tetragonal Cl3 K1 Mn1 [P4/mbm] was studied in r2SCAN+U shifted to the HSE06 gap, where its optical absorption edge at 1 μm⁻¹ (direct transitions only) equals 5.70 eV, its theoretical absorption onset relative to the band gap equals 0.22 eV, its optical absorption edge at 10 μm⁻¹ (direct transitions only) equals 5.87 eV, its 589 nm absorption coefficient due to k-conserving transitions equals 0.00 per μm and its η_max of an ideal 0.5 μm thick solar cell (direct transitions only) equals 0.0 %. trigonal Cd1 Mg2 O3 [P-3m1] was studied in r2SCAN shifted to the HSE06 gap, where its optical absorption edge at 1 μm⁻¹ (direct transitions only) equals 3.96 eV, its theoretical absorption onset relative to the band gap equals 0.32 eV, its optical absorption edge at 10 μm⁻¹ (direct transitions only) equals 4.52 eV, its 589 nm absorption coefficient due to k-conserving transitions equals 0.00 per μm and its η_max of an ideal 0.5 μm thick solar cell (direct transitions only) equals 0.1 %. BaCuF5 [C2/m] was studied in r2SCAN shifted to the HSE06 gap, where its optical absorption edge at 1 μm⁻¹ (direct transitions only) equals 3.32 eV, its theoretical absorption onset relative to the band gap equals 0.07 eV, its optical absorption edge at 10 μm⁻¹ (direct transitions only) equals 3.96 eV, its 589 nm absorption coefficient due to k-conserving transitions equals 0.00 per μm and its η_max of an ideal 0.5 μm thick solar cell (direct transitions only) equals 1.3 %. Within r2SCAN+U shifted to the HSE06 gap, monoclinic K2Fe3(P2O7)2·2H2O [P21/c] is found to have an optical absorption edge at 1 μm⁻¹ (direct transitions only) of 5.48 eV, a theoretical absorption onset relative to the band gap of 1.61 eV, an optical absorption edge at 10 μm⁻¹ (direct transitions only) of 7.18 eV, a 589 nm absorption coefficient due to k-conserving transitions of 0.00 per μm and a η_max of an ideal 0.5 μm thick solar cell (direct transitions only) of 0.0 %. Within r2SCAN shifted to the HSE06 gap, orthorhombic Br1 Gd3 O4 [Cmcm] is found to have an optical absorption edge at 1 μm⁻¹ (direct transitions only) of 5.79 eV, a theoretical absorption onset relative to the band gap of 0.29 eV, an optical absorption edge at 10 μm⁻¹ (direct transitions only) of 6.04 eV, a 589 nm absorption coefficient due to k-conserving transitions of 0.00 per μm and a η_max of an ideal 0.5 μm thick solar cell (direct transitions only) of 0.0 %. Within r2SCAN+rVV10 shifted to the HSE06 gap, monoclinic CH4NaO7P2Sm [P21/c] (remark: 4f levels left out) is found to have an optical absorption edge at 1 μm⁻¹ (direct transitions only) of 7.63 eV, a theoretical absorption onset relative to the band gap of 0.36 eV, an optical absorption edge at 10 μm⁻¹ (direct transitions only) of 8.17 eV, a 589 nm absorption coefficient due to k-conserving transitions of 0.00 per μm and a η_max of an ideal 0.5 μm thick solar cell (direct transitions only) of 0.0 %. LiTlMgF6 [P42nm] was studied in r2SCAN shifted to the HSE06 gap, where its optical absorption edge at 1 μm⁻¹ (direct transitions only) equals 5.91 eV, its theoretical absorption onset relative to the band gap equals 0.49 eV, its optical absorption edge at 10 μm⁻¹ (direct transitions only) equals 6.10 eV, its 589 nm absorption coefficient due to k-conserving transitions equals 0.00 per μm and its η_max of an ideal 0.5 μm thick solar cell (direct transitions only) equals 0.0 %. rhombohedral Cl1 H1 S1 Zr1 [R3m] was studied in r2SCAN+rVV10 shifted to the HSE06 gap, where its optical absorption edge at 1 μm⁻¹ (direct transitions only) equals 3.09 eV, its theoretical absorption onset relative to the band gap equals 0.10 eV, its optical absorption edge at 10 μm⁻¹ (direct transitions only) equals 3.13 eV, its 589 nm absorption coefficient due to k-conserving transitions equals 0.00 per μm and its η_max of an ideal 0.5 μm thick solar cell (direct transitions only) equals 3.5 %. Within r2SCAN shifted to the HSE06 gap, monoclinic B2 Mg1 O4 [C2/c] is found to have an optical absorption edge at 1 μm⁻¹ (direct transitions only) of 9.05 eV, a theoretical absorption onset relative to the band gap of 0.31 eV, an optical absorption edge at 10 μm⁻¹ (direct transitions only) of 9.84 eV, a 589 nm absorption coefficient due to k-conserving transitions of 0.00 per μm and a η_max of an ideal 0.5 μm thick solar cell (direct transitions only) of 0.0 %. monoclinic As1 Ga1 O3 [Cm] was studied in r2SCAN shifted to the HSE06 gap, where its optical absorption edge at 1 μm⁻¹ (direct transitions only) equals 5.54 eV, its theoretical absorption onset relative to the band gap equals 1.16 eV, its optical absorption edge at 10 μm⁻¹ (direct transitions only) equals 6.27 eV, its 589 nm absorption coefficient due to k-conserving transitions equals 0.00 per μm and its η_max of an ideal 0.5 μm thick solar cell (direct transitions only) equals 0.0 %. Bi4V2O11 [P1] was studied in r2SCAN shifted to the HSE06 gap, where its optical absorption edge at 1 μm⁻¹ (direct transitions only) equals 4.14 eV, its theoretical absorption onset relative to the band gap equals 0.05 eV, its optical absorption edge at 10 μm⁻¹ (direct transitions only) equals 4.35 eV, its 589 nm absorption coefficient due to k-conserving transitions equals 0.00 per μm and its η_max of an ideal 0.5 μm thick solar cell (direct transitions only) equals 0.0 %. tetragonal Br2 F5 K3 V2 [I4/mmm] was studied in r2SCAN+U shifted to the HSE06 gap, where its optical absorption edge at 1 μm⁻¹ (direct transitions only) equals 4.65 eV, its theoretical absorption onset relative to the band gap equals 0.36 eV, its optical absorption edge at 10 μm⁻¹ (direct transitions only) equals 5.82 eV, its 589 nm absorption coefficient due to k-conserving transitions equals 0.00 per μm and its η_max of an ideal 0.5 μm thick solar cell (direct transitions only) equals 0.0 %. Within r2SCAN shifted to the HSE06 gap, rhombohedral Ba3 Ca1 O6 Pd1 [R-3c] is found to have an optical absorption edge at 1 μm⁻¹ (direct transitions only) of 3.75 eV, a theoretical absorption onset relative to the band gap of 0.24 eV, an optical absorption edge at 10 μm⁻¹ (direct transitions only) of 3.92 eV, a 589 nm absorption coefficient due to k-conserving transitions of 0.00 per μm and a η_max of an ideal 0.5 μm thick solar cell (direct transitions only) of 0.5 %. orthorhombic Lu2 O6 W1 [P212121] was studied in r2SCAN shifted to the HSE06 gap, where its optical absorption edge at 1 μm⁻¹ (direct transitions only) equals 5.01 eV, its theoretical absorption onset relative to the band gap equals 0.02 eV, its optical absorption edge at 10 μm⁻¹ (direct transitions only) equals 5.15 eV, its 589 nm absorption coefficient due to k-conserving transitions equals 0.00 per μm and its η_max of an ideal 0.5 μm thick solar cell (direct transitions only) equals 0.0 %. CoSb2F12 [P-1] was studied in r2SCAN+U+rVV10 shifted to the HSE06 gap, where its optical absorption edge at 1 μm⁻¹ (direct transitions only) equals 5.71 eV, its theoretical absorption onset relative to the band gap equals 1.10 eV, its optical absorption edge at 10 μm⁻¹ (direct transitions only) equals 6.70 eV, its 589 nm absorption coefficient due to k-conserving transitions equals 0.00 per μm and its η_max of an ideal 0.5 μm thick solar cell (direct transitions only) equals 0.0 %. Within r2SCAN+rVV10 shifted to the HSE06 gap, CuMgCl3 [P21/m] is found to have an optical absorption edge at 1 μm⁻¹ (direct transitions only) of 4.15 eV, a theoretical absorption onset relative to the band gap of 0.34 eV, an optical absorption edge at 10 μm⁻¹ (direct transitions only) of 6.13 eV, a 589 nm absorption coefficient due to k-conserving transitions of 0.00 per μm and a η_max of an ideal 0.5 μm thick solar cell (direct transitions only) of 0.1 %. Within r2SCAN+rVV10 shifted to the HSE06 gap, RbLi2ScCl6 [R-3] is found to have an optical absorption edge at 1 μm⁻¹ (direct transitions only) of 5.79 eV, a theoretical absorption onset relative to the band gap of 0.10 eV, an optical absorption edge at 10 μm⁻¹ (direct transitions only) of 5.86 eV, a 589 nm absorption coefficient due to k-conserving transitions of 0.00 per μm and a η_max of an ideal 0.5 μm thick solar cell (direct transitions only) of 0.0 %. Within r2SCAN shifted to the HSE06 gap, trigonal K3ErV2O8 (remark: 4f levels left out) is found to have an optical absorption edge at 1 μm⁻¹ (direct transitions only) of 5.10 eV, a theoretical absorption onset relative to the band gap of 0.12 eV, an optical absorption edge at 10 μm⁻¹ (direct transitions only) of 5.39 eV, a 589 nm absorption coefficient due to k-conserving transitions of 0.00 per μm and a η_max of an ideal 0.5 μm thick solar cell (direct transitions only) of 0.0 %. monoclinic H6 Mg1 O16 S4 [P21/c] was studied in r2SCAN+rVV10 shifted to the HSE06 gap, where its optical absorption edge at 1 μm⁻¹ (direct transitions only) equals 9.44 eV, its theoretical absorption onset relative to the band gap equals 1.13 eV, its optical absorption edge at 10 μm⁻¹ (direct transitions only) equals 10.22 eV, its 589 nm absorption coefficient due to k-conserving transitions equals 0.00 per μm and its η_max of an ideal 0.5 μm thick solar cell (direct transitions only) equals 0.0 %. C9H10AsNO4 [P-1] was studied in r2SCAN+rVV10 shifted to the HSE06 gap, where its optical absorption edge at 1 μm⁻¹ (direct transitions only) equals 3.99 eV, its theoretical absorption onset relative to the band gap equals 0.01 eV, its optical absorption edge at 10 μm⁻¹ (direct transitions only) equals 3.99 eV, its 589 nm absorption coefficient due to k-conserving transitions equals 0.00 per μm and its η_max of an ideal 0.5 μm thick solar cell (direct transitions only) equals 0.0 %. Within r2SCAN+rVV10 shifted to the HSE06 gap, monoclinic C12H12BrP [C2/m] is found to have an optical absorption edge at 1 μm⁻¹ (direct transitions only) of 4.01 eV, a theoretical absorption onset relative to the band gap of 0.03 eV, an optical absorption edge at 10 μm⁻¹ (direct transitions only) of 4.44 eV, a 589 nm absorption coefficient due to k-conserving transitions of 0.00 per μm and a η_max of an ideal 0.5 μm thick solar cell (direct transitions only) of 0.0 %. tetragonal Cs1 H2 Rb1 Se2 [I4/m] was studied in r2SCAN+rVV10 shifted to the HSE06 gap, where its optical absorption edge at 1 μm⁻¹ (direct transitions only) equals 4.16 eV, its theoretical absorption onset relative to the band gap equals 0.28 eV, its optical absorption edge at 10 μm⁻¹ (direct transitions only) equals 4.40 eV, its 589 nm absorption coefficient due to k-conserving transitions equals 0.00 per μm and its η_max of an ideal 0.5 μm thick solar cell (direct transitions only) equals 0.0 %. triclinic In1 O5 P1 V1 [P-1] was studied in r2SCAN+U shifted to the HSE06 gap, where its optical absorption edge at 1 μm⁻¹ (direct transitions only) equals 3.05 eV, its theoretical absorption onset relative to the band gap equals 0.10 eV, its optical absorption edge at 10 μm⁻¹ (direct transitions only) equals 3.11 eV, its 589 nm absorption coefficient due to k-conserving transitions equals 0.00 per μm and its η_max of an ideal 0.5 μm thick solar cell (direct transitions only) equals 2.9 %. monoclinic C3H4Cl2N4O4 [Cc] was studied in r2SCAN+rVV10 shifted to the HSE06 gap, where its optical absorption edge at 1 μm⁻¹ (direct transitions only) equals 3.23 eV, its theoretical absorption onset relative to the band gap equals 0.05 eV, its optical absorption edge at 10 μm⁻¹ (direct transitions only) equals 3.57 eV, its 589 nm absorption coefficient due to k-conserving transitions equals 0.00 per μm and its η_max of an ideal 0.5 μm thick solar cell (direct transitions only) equals 2.1 %.